Computed values

* a free-standing (101) film of 6 cation layers cut from tetragonal (P42/nmc) HfO2, indexed on a 3.6 × 3.6 × 5.2 Å cell, bare, doped with 1 Ta for Hf and 1 N for O per 45 Å² cell, dopants in the second cation layer: one-shot HSE06 on r²SCAN+rVV10 orbitals and geometries (remark: not checked against measurements; includes the doped film's leaving its phase) solution energy (taking up monoclinic TaON and giving off monoclinic HfO2) -0.655 eV per Ta